Computed values

r2SCAN run on RbSbCl6 (rubidium hexachloroantimonate(V)) (C2/c, No. 15) finished: theoretical E_g (direct) = 2.49 eV
r2SCAN+rVV10 run on Ba4N2HCl (P-3m1, No. 164) finished: crystallographic density D_x = 5.21 g/cm^3, cohesive energy = 3.97 eV/atom